Relaxed structures from a DFT study of interstitial Mg at the threading screw (c-type) dislocation in AlN (P63mc)

They can include metastable forms and reference structures, such as a clean host or a free molecule. Learned potentials proposed many of the starting structures, and made any amorphous part.

The defect in the dipole's cell (Al336MgN336, charge +1, net moment 1 μB), relaxed in r2SCAN:
673
Lattice="17.0646 -18.8737 2.4891 20.2065 18.8737 -2.4891 0 0 9.9566" pbc="T T T"
N 26.648 11.686 -1.426
N 17.383 11.67 -1.33
N 15.856 14.319 -1.324
N 20.461 11.701 -1.211
N 23.554 11.706 -1.244
N 18.915 14.412 -1.116
N 22.013 14.411 -1.066
Al 14.228 9.884 -1.01
Al 26.67 9.889 -0.878
Al 15.792 7.22 -0.814
Al 17.351 9.88 -0.76
Al 15.805 12.529 -0.821
N 20.455 17.115 -0.829
Al 25.089 7.223 -0.739
Al 20.447 9.898 -0.653
Al 23.553 9.905 -0.692
Al 25.124 12.586 -0.685
Al 18.887 7.194 -0.638
Al 21.985 7.21 -0.612
Al 18.903 12.589 -0.63
Al 22.011 12.594 -0.584
Al 17.329 4.505 -0.544
Al 23.516 4.53 -0.495
Al 17.347 15.279 -0.538
Al 20.423 4.508 -0.447
Al 20.462 15.284 -0.412
Al 18.873 1.812 -0.212
Al 21.951 1.818 -0.19
N 4.925 4.517 -0.124
Al 1.826 0.889 0.058
Al 4.913 0.888 0.07
Al 32.864 0.861 0.126
Al 36.001 0.877 0.088
N 7.985 4.625 0.089
Al 14.113 -0.924 0.202
Al 23.499 -0.877 0.163
Al 7.947 0.931 0.238
N 9.336 2.085 0.168
N 32.819 4.473 0.151
N 27.964 -2.051 0.308
Al 26.533 -0.916 0.404
N 9.6 7.218 0.408
Al 15.769 -3.581 0.497
Al 6.462 3.602 0.468
Al 25.066 -3.592 0.576
N 11.158 4.512 0.589
N 11.156 9.902 0.563
N 29.762 -4.485 0.73
Al 11.06 1.499 0.671
N 29.707 4.454 0.665
Al 12.669 -3.532 0.821
Al 29.681 -1.578 0.808
Al 31.323 3.49 0.834
Al 7.982 6.356 0.807
N 12.706 7.209 0.769
Al 26.601 -6.333 0.931
Al 9.449 3.779 0.878
N 28.188 7.182 0.877
N 14.258 9.897 0.89
N 7.984 -4.486 1.044
Al 28.052 -3.751 1.045
N 12.867 1.964 1.038
N 26.635 9.877 1.021
N 31.486 -1.968 1.057
N 14.272 4.555 1.104
N 15.809 7.21 1.085
N 17.359 9.896 1.137
N 15.815 12.586 1.073
Al 11.136 -6.287 1.17
N 9.57 -1.737 1.209
N 26.585 4.521 1.156
Al 11.115 6.308 1.173
N 25.062 7.209 1.156
N 20.443 9.905 1.246
N 23.534 9.909 1.207
N 25.096 12.6 1.217
Al 9.576 -8.99 1.308
Al 29.738 -6.306 1.301
N 4.909 -4.471 1.332
Al 29.787 6.271 1.257
N 18.888 7.187 1.261
N 21.972 7.203 1.288
Al 12.67 8.997 1.332
N 18.907 12.611 1.268
N 22 12.61 1.315
N 17.329 4.476 1.355
N 23.497 4.511 1.403
N 17.361 15.317 1.356
Al 8.022 -6.297 1.541
Al 9.572 -3.616 1.498
N 6.439 -1.772 1.512
N 28.035 1.833 1.453
N 20.416 4.484 1.452
Al 28.225 8.983 1.459
Al 14.23 11.677 1.49
N 20.459 15.31 1.485
Al 31.35 -3.693 1.626
N 3.359 -1.764 1.646
N 34.389 -1.732 1.589
N 15.754 1.747 1.59
N 24.957 1.831 1.617
Al 12.696 3.681 1.562
Al 14.229 6.343 1.584
Al 15.786 9.001 1.63
N 18.855 1.773 1.688
N 21.938 1.786 1.711
Al 28.169 3.71 1.678
Al 26.638 6.338 1.654
Al 25.097 9.005 1.72
Al 17.352 11.678 1.749
Al 26.658 11.656 1.657
Al 15.802 14.36 1.736
Al 17.323 6.296 1.823
Al 18.891 8.989 1.804
Al 21.992 9.005 1.838
Al 23.557 11.696 1.835
Al 6.478 -3.605 1.902
Al 15.758 3.605 1.925
Al 20.427 6.302 1.925
Al 23.526 6.324 1.877
Al 20.45 11.693 1.866
N 17.297 -0.931 2.003
N 20.419 -0.919 2.007
N 1.811 0.93 1.957
N 4.911 0.935 1.974
N 35.96 0.937 1.977
Al 25.047 3.658 2.007
Al 18.901 14.385 1.96
Al 22.012 14.386 2.011
Al 3.367 -3.594 2.058
N 14.09 -0.979 2.122
N 23.527 -0.909 2.066
N 7.95 0.943 2.102
N 32.721 1.005 2.067
Al 18.861 3.604 2.092
Al 21.96 3.616 2.116
Al 7.895 -0.885 2.208
Al 32.756 -0.925 2.202
Al 10.684 -0.725 2.191
Al 14.122 0.945 2.195
Al 20.457 17.073 2.245
N 18.881 -14.367 2.303
N 18.875 -3.609 2.273
N 21.996 -3.602 2.31
Al 1.81 -0.903 2.347
Al 4.905 -0.906 2.316
N 26.605 -0.868 2.284
Al 35.961 -0.902 2.332
Al 26.41 0.98 2.337
N 15.755 -14.37 2.375
N 15.754 -3.62 2.392
Al 29.103 0.694 2.357
Al 17.297 0.909 2.35
Al 20.397 0.914 2.396
Al 23.464 0.928 2.413
N 10.973 0.993 2.429
N 6.479 3.627 2.373
N 17.322 -11.684 2.491
N 20.435 -11.669 2.473
N 18.88 -8.984 2.514
N 17.323 -6.298 2.492
N 20.437 -6.287 2.451
N 25.119 -3.606 2.472
N 29.631 -0.967 2.52
N 23.53 -11.632 2.604
N 15.769 -9.004 2.619
N 21.989 -8.966 2.559
N 23.555 -6.286 2.563
Al 3.368 1.789 2.648
N 14.2 -11.687 2.663
N 14.211 -6.343 2.684
N 12.641 -3.686 2.726
Al 15.738 -1.77 2.734
Al 18.864 -1.78 2.683
Al 21.973 -1.773 2.722
Al 34.407 1.786 2.7
N 9.553 3.7 2.736
N 31.291 3.672 2.744
N 8.027 6.334 2.707
Al 17.334 -15.287 2.835
Al 20.434 -15.287 2.832
N 25.108 -8.974 2.752
N 26.662 -6.288 2.835
Al 6.444 1.791 2.759
N 12.643 -8.999 2.869
Al 20.433 -4.471 2.933
N 28.199 -3.629 2.933
Al 25.065 -1.77 2.885
Al 14.232 -15.296 2.978
Al 18.886 -12.589 3.012
N 11.075 -11.692 2.969
Al 17.33 -4.478 2.973
Al 23.541 -4.469 3.04
Al 9.495 1.853 3.033
Al 4.917 4.494 2.951
Al 15.784 -12.592 3.103
Al 21.979 -12.577 3.07
Al 17.341 -9.894 3.131
Al 20.435 -9.878 3.104
Al 18.887 -7.179 3.073
Al 21.983 -7.167 3.114
N 11.088 -6.307 3.07
N 11.156 6.282 3.073
Al 23.521 -9.858 3.23
N 9.537 -8.996 3.206
Al 15.795 -7.205 3.187
N 29.783 -6.279 3.198
Al 14.246 -4.542 3.173
Al 7.98 4.529 3.221
Al 32.904 4.538 3.191
N 29.742 6.31 3.159
N 12.708 8.974 3.232
Al 12.673 -12.595 3.34
Al 14.234 -9.893 3.305
Al 25.077 -7.179 3.307
Al 12.731 -1.963 3.316
Al 28.225 -1.814 3.274
Al 31.364 1.955 3.331
N 7.962 -6.331 3.441
Al 26.603 -4.49 3.364
N 9.43 -3.726 3.368
N 28.194 8.994 3.359
N 14.277 11.658 3.388
Al 26.633 -9.87 3.489
Al 12.684 -7.205 3.466
N 31.333 -3.555 3.52
N 12.664 3.521 3.459
N 28.064 3.814 3.52
N 14.244 6.272 3.478
Al 9.565 7.198 3.479
N 15.811 8.971 3.528
Al 11.127 -9.9 3.605
Al 28.188 -7.184 3.616
N 26.591 6.369 3.55
N 25.075 9.015 3.618
Al 11.122 9.887 3.643
N 17.387 11.662 3.644
N 26.64 11.675 3.557
N 15.884 14.331 3.622
Al 11.106 -4.515 3.657
Al 11.071 4.499 3.687
N 17.342 6.268 3.722
N 18.909 8.973 3.703
N 21.992 8.998 3.738
N 23.552 11.71 3.735
Al 9.572 -7.21 3.826
Al 29.738 -4.511 3.811
N 6.437 -3.574 3.811
N 10.971 -1.376 3.791
N 29.599 1.447 3.845
N 15.777 3.561 3.815
Al 29.753 4.545 3.751
N 20.435 6.28 3.824
N 23.515 6.309 3.777
N 20.464 11.695 3.766
N 25.033 3.645 3.905
Al 12.659 7.189 3.859
Al 28.214 7.215 3.947
N 18.934 14.391 3.861
N 22.023 14.409 3.912
N 3.348 -3.567 3.957
N 18.872 3.575 3.989
N 21.962 3.586 4.014
Al 14.23 9.867 3.973
N 7.915 -0.866 4.056
N 32.779 -0.84 4.12
N 14.114 0.863 4.109
N 26.527 1.072 4.128
Al 26.662 9.886 4.104
Al 15.815 12.532 4.141
N 20.49 17.105 4.144
Al 7.975 -4.593 4.16
Al 9.295 -2.056 4.192
N 1.805 -0.873 4.245
N 4.892 -0.872 4.215
N 35.962 -0.868 4.224
N 17.297 0.876 4.242
Al 14.188 4.484 4.158
Al 15.77 7.185 4.164
Al 25.07 7.246 4.243
Al 17.345 9.869 4.215
N 20.41 0.885 4.294
N 23.503 0.898 4.31
Al 12.441 1.761 4.266
Al 27.925 2.148 4.333
Al 26.57 4.643 4.269
Al 18.876 7.188 4.339
Al 20.443 9.894 4.325
Al 23.546 9.912 4.287
Al 18.908 12.576 4.348
Al 25.123 12.589 4.293
Al 4.91 -4.497 4.411
Al 31.194 -1.859 4.372
Al 17.3 4.493 4.432
Al 21.974 7.213 4.369
Al 22.012 12.593 4.395
Al 17.376 15.254 4.44
N 3.402 1.818 4.547
Al 20.411 4.505 4.53
Al 23.5 4.54 4.487
Al 6.443 -1.805 4.648
N 15.805 -1.825 4.629
N 18.893 -1.807 4.581
N 22.003 -1.798 4.621
Al 34.381 -1.803 4.626
Al 15.694 1.801 4.609
N 34.499 1.844 4.583
Al 20.475 15.277 4.563
N 17.322 -15.252 4.733
N 20.436 -15.255 4.732
Al 3.359 -1.803 4.73
N 25.107 -1.836 4.75
N 6.534 1.815 4.66
Al 25.028 1.875 4.743
N 20.454 -4.49 4.833
Al 18.845 1.81 4.759
Al 21.952 1.82 4.795
N 14.203 -15.24 4.869
N 18.886 -12.57 4.912
N 17.339 -4.504 4.872
N 23.585 -4.495 4.944
N 9.717 1.859 4.891
N 4.951 4.508 4.854
N 15.77 -12.569 5.002
N 21.995 -12.561 4.971
N 17.338 -9.891 5.03
N 20.445 -9.874 5.005
N 18.894 -7.188 4.974
N 22.008 -7.177 5.014
Al 1.848 0.891 5.033
Al 36.037 0.894 5.041
Al 17.331 -17.082 5.135
N 23.553 -9.861 5.129
N 15.796 -7.226 5.085
N 14.272 -4.616 5.069
N 12.915 -2.078 5.15
Al 17.344 -0.882 5.075
Al 20.438 -0.879 5.087
Al 23.565 -0.884 5.145
Al 4.953 0.885 5.058
N 8.066 4.521 5.111
N 32.934 4.643 5.086
N 12.655 -12.537 5.227
N 14.216 -9.876 5.203
N 25.129 -7.178 5.204
N 28.772 -1.771 5.211
Al 14.304 -0.927 5.228
Al 8.144 0.924 5.166
Al 33.029 0.918 5.17
N 31.63 2.112 5.177
N 26.73 -4.463 5.254
Mg 26.766 -0.759 5.266
Al 18.887 -14.387 5.381
N 26.67 -9.88 5.387
N 12.655 -7.207 5.368
Al 18.895 -3.575 5.352
Al 22.004 -3.57 5.383
N 9.613 7.201 5.376
Al 15.787 -14.388 5.458
N 11.096 -9.888 5.506
N 28.239 -7.197 5.514
Al 20.443 -6.269 5.53
Al 15.796 -3.595 5.458
Al 6.488 3.584 5.463
N 11.158 9.884 5.542
Al 17.343 -11.69 5.569
Al 20.436 -11.679 5.551
Al 18.892 -8.979 5.591
Al 21.984 -8.966 5.64
Al 17.347 -6.283 5.566
Al 23.546 -6.268 5.645
N 11.093 -4.506 5.557
Al 25.106 -3.543 5.575
Al 11.187 -1.502 5.646
Al 29.898 1.509 5.639
N 11.18 4.505 5.58
N 29.732 4.516 5.644
Al 14.243 -11.672 5.733
Al 23.52 -11.66 5.691
Al 15.804 -9 5.698
N 9.543 -7.201 5.726
N 29.851 -4.547 5.702
Al 25.088 -8.973 5.829
Al 14.274 -6.349 5.777
Al 9.584 3.529 5.8
Al 31.458 3.835 5.849
Al 8.022 6.298 5.777
N 12.703 7.191 5.755
Al 12.686 -8.994 5.947
Al 26.654 -6.273 5.903
Al 12.803 -3.774 5.855
N 28.184 7.208 5.851
N 14.262 9.874 5.87
Al 28.285 -3.558 5.968
N 9.379 -1.961 6.005
N 14.261 4.484 6.04
N 26.644 9.903 6.004
N 15.847 12.531 6.04
Al 11.133 -11.674 6.056
Al 11.135 -6.303 6.134
N 7.973 -4.55 6.064
N 15.805 7.184 6.059
N 25.068 7.219 6.142
N 17.367 9.871 6.113
N 12.677 1.733 6.206
N 28.124 1.914 6.174
N 26.599 4.549 6.17
Al 11.113 6.284 6.163
Al 29.775 6.311 6.242
N 18.893 7.179 6.239
N 20.449 9.898 6.226
N 23.539 9.913 6.187
N 18.918 12.598 6.25
N 25.108 12.612 6.193
Al 9.579 -8.989 6.283
Al 29.752 -6.322 6.295
N 4.91 -4.465 6.31
N 31.47 -1.886 6.276
N 17.333 4.476 6.334
N 21.982 7.195 6.269
Al 12.673 8.982 6.311
N 22.008 12.611 6.294
N 20.429 4.479 6.431
N 23.523 4.486 6.388
Al 28.228 9.003 6.439
N 17.38 15.294 6.35
Al 8.017 -6.337 6.544
Al 9.551 -3.68 6.527
N 34.484 -1.792 6.521
N 6.489 -1.743 6.545
N 15.808 1.775 6.512
Al 12.675 3.615 6.493
Al 14.224 6.295 6.538
Al 14.244 11.655 6.459
N 20.475 15.306 6.463
Al 31.371 -3.721 6.592
N 3.383 -1.763 6.631
Al 28.165 3.67 6.638
Al 26.646 6.354 6.645
Al 15.788 8.98 6.604
Al 26.681 11.693 6.635
Al 29.916 -1.067 6.701
N 18.883 1.774 6.659
N 21.987 1.778 6.693
N 25.121 1.756 6.651
Al 25.104 9.017 6.7
Al 17.369 11.647 6.728
Al 15.855 14.271 6.734
Al 17.328 6.293 6.801
Al 18.899 8.979 6.783
Al 22 9.001 6.816
Al 20.462 11.688 6.845
Al 23.568 11.701 6.813
Al 6.485 -3.6 6.881
N 1.861 0.929 6.933
N 36.074 0.929 6.943
Al 15.767 3.608 6.902
Al 20.435 6.296 6.903
Al 23.539 6.312 6.854
Al 18.922 14.374 6.94
N 17.364 -17.049 7.029
Al 3.376 -3.593 7.04
N 17.345 -0.929 6.981
N 20.453 -0.919 6.987
N 23.591 -0.925 7.05
N 4.965 0.936 6.953
N 33.156 0.893 7.009
Al 25.086 3.62 6.983
Al 22.027 14.386 6.99
N 14.299 -0.943 7.094
N 30.331 0.674 7.145
N 8.166 0.981 7.086
Al 18.872 3.603 7.066
Al 21.977 3.608 7.097
Al 8.122 -0.942 7.156
Al 32.978 -0.929 7.171
Al 11.574 0.707 7.185
Al 14.357 0.883 7.205
Al 20.486 17.071 7.226
N 18.898 -14.366 7.281
N 18.892 -3.608 7.252
N 22.01 -3.605 7.284
N 26.85 -0.982 7.339
Al 1.838 -0.904 7.324
Al 4.947 -0.904 7.299
Al 36.014 -0.91 7.299
Al 17.341 0.911 7.323
Al 26.717 0.932 7.336
N 15.786 -14.356 7.358
N 20.446 -6.29 7.43
N 15.778 -3.622 7.364
N 11.268 -1.01 7.415
Al 20.43 0.913 7.371
Al 23.539 0.912 7.375
N 6.503 3.624 7.358
N 17.337 -11.676 7.469
N 20.448 -11.674 7.452
N 18.889 -8.984 7.492
N 21.999 -8.977 7.539
N 17.334 -6.298 7.467
N 23.561 -6.291 7.544
N 25.135 -3.607 7.477
N 23.555 -11.666 7.587
N 14.234 -11.634 7.634
N 15.783 -8.987 7.598
Al 3.407 1.79 7.624
N 25.112 -8.989 7.726
N 14.228 -6.327 7.677
N 12.699 -3.701 7.714
Al 18.894 -1.779 7.664
Al 22.006 -1.775 7.691
Al 6.522 1.774 7.694
Al 31.697 1.85 7.664
Al 34.587 1.784 7.724
N 9.613 3.685 7.705
N 31.356 3.676 7.705
N 8.041 6.343 7.669
Al 17.353 -15.285 7.814
Al 20.452 -15.289 7.809
N 12.65 -8.983 7.849
N 26.671 -6.325 7.793
Al 15.811 -1.786 7.755
Al 25.153 -1.76 7.822
Al 14.254 -15.268 7.939
Al 17.345 -4.482 7.947
Al 20.445 -4.472 7.909
N 28.266 -3.679 7.857
Al 4.931 4.487 7.934
Al 18.896 -12.588 7.99
N 11.089 -11.665 7.963
N 11.093 -6.28 8.036
Al 23.546 -4.471 8.017
Al 12.758 -1.856 8.021
Al 15.797 -12.577 8.075
Al 21.991 -12.588 8.052
Al 17.348 -9.888 8.11
Al 20.441 -9.882 8.083
Al 18.894 -7.18 8.051
Al 21.988 -7.174 8.091
N 11.16 6.305 8.064
N 29.732 6.255 8.144
Al 23.532 -9.88 8.206
N 9.54 -8.971 8.185
Al 15.808 -7.195 8.174
N 29.786 -6.319 8.196
Al 14.276 -4.524 8.201
Al 8.01 4.543 8.151
Al 32.931 4.518 8.216
N 12.709 8.989 8.21
Al 12.726 -12.508 8.331
Al 14.25 -9.863 8.286
Al 25.081 -7.195 8.276
Al 26.632 -4.532 8.276
Al 9.526 1.963 8.292
N 28.196 8.978 8.339
Al 12.688 -7.19 8.44
N 8.002 -6.27 8.439
N 9.584 -3.524 8.424
Al 28.085 -1.957 8.438
N 12.816 3.723 8.362
N 14.284 6.329 8.438
N 14.267 11.678 8.359
Al 26.634 -9.888 8.465
N 31.423 -3.75 8.466
N 28.123 3.563 8.543
N 26.622 6.31 8.539
Al 9.567 7.202 8.462
N 15.818 8.996 8.504
Al 11.129 -9.876 8.588
Al 28.184 -7.205 8.6
Al 11.144 4.517 8.647
N 25.088 9.002 8.596
Al 11.12 9.885 8.622
Al 11.178 -4.498 8.655
Al 29.79 4.468 8.727
N 17.353 6.28 8.703
N 18.912 8.979 8.683
N 21.997 8.997 8.715
Al 9.589 -7.186 8.817
Al 29.761 -4.544 8.779
N 6.468 -3.558 8.772
N 29.885 -1.286 8.758
N 11.281 1.364 8.779
N 15.806 3.575 8.811
N 20.443 6.281 8.802
N 23.528 6.296 8.751
Al 12.676 7.207 8.825
N 3.368 -3.566 8.938
Al 30.02 0.559 8.916
N 25.049 3.599 8.875
Al 28.225 7.194 8.936
N 32.962 -0.876 9.038
N 18.889 3.576 8.965
N 21.972 3.584 8.994
Al 8.056 -4.482 9.118
N 8.132 -0.861 9.069
N 14.334 0.863 9.052
Al 31.571 -2.051 9.184
Al 9.806 -1.759 9.221
N 1.83 -0.874 9.224
N 4.948 -0.87 9.192
N 36.004 -0.874 9.203
N 17.349 0.876 9.222
Al 12.954 2.054 9.184
Al 14.27 4.594 9.158
Al 26.613 4.559 9.229
N 20.419 0.881 9.268
N 23.484 0.878 9.267
N 26.534 0.887 9.25
Al 4.94 -4.485 9.386
N 3.37 1.819 9.522
Al 6.551 -1.797 9.565
N 18.861 -1.808 9.564
N 21.973 -1.809 9.591
Al 34.455 -1.81 9.641
N 31.281 1.719 9.631
N 6.452 1.832 9.589
N 34.421 1.807 9.625
Al 27.954 1.958 9.568
N 17.344 -15.252 9.716
N 20.453 -15.254 9.709
Al 3.396 -1.8 9.701
N 15.725 -1.811 9.657
N 25.06 -1.821 9.728
Al 15.8 1.807 9.651
Al 24.996 1.85 9.689
N 14.232 -15.254 9.849
N 20.433 -4.492 9.811
N 18.889 -12.567 9.89
N 17.311 -4.497 9.85
N 23.543 -4.502 9.916
N 12.544 -1.861 9.878
N 15.774 -12.562 9.977
N 21.998 -12.567 9.951
N 17.329 -9.881 10.01
N 20.44 -9.875 9.983
N 18.88 -7.185 9.953
N 21.992 -7.182 9.991
Al 17.392 -17.083 10.117
N 23.544 -9.871 10.103
N 15.769 -7.197 10.071
N 14.191 -4.519 10.092
Al 17.304 -0.881 10.064
Al 20.413 -0.882 10.062
N 12.669 -12.553 10.232
N 14.212 -9.875 10.186
N 25.094 -7.215 10.176
N 26.617 -4.596 10.175
N 12.639 -7.201 10.338
Al 18.874 -3.576 10.33
Al 15.803 -14.378 10.43
Al 18.901 -14.383 10.359
N 26.666 -9.881 10.366
Al 21.976 -3.574 10.365
Al 17.343 -11.684 10.547
Al 20.438 -11.68 10.529
N 11.09 -9.897 10.486
N 28.219 -7.2 10.502
Al 17.333 -6.276 10.549
Al 20.431 -6.27 10.508
N 11.071 -4.506 10.549
Al 18.887 -8.977 10.571
Al 21.979 -8.97 10.615
Al 23.528 -6.278 10.618
Al 14.25 -11.671 10.724
Al 23.524 -11.665 10.66
Al 15.792 -8.984 10.679
N 9.544 -7.197 10.714
Al 14.231 -6.297 10.75
Al 25.074 -8.991 10.807
Al 12.679 -8.989 10.926
Al 11.125 -11.691 11.03
N 17.33 -17.057 12.019
